Simulation summary

Calculations on the CrB-type ZrNi(110) surface (slab thickness = 9.4 Å) with EAM (force field) yield a surface energy per unit area of 2.4 J m⁻².
With PBEsol, we obtain for Cd<sub>2</sub>ZnTe<sub>3</sub> (P3m1, #156) an a of 4.481 Å and a cell parameter along the c axis of 11.03 Å.
Calculations on a W dopant on a Mo site in MoRu (P-6m2, #187) (sublattice concentration 1/18) with r²SCAN+rVV10 yield an average DOS within approximately ±0.4 eV of the Fermi level of 0.880 states/eV per atom.
With PBE, we obtain for Sc<sub>2</sub>Hf<sub>2</sub>Cu<sub>3</sub>Ag (I4mm, #107) a computed band gap of 0.0 eV.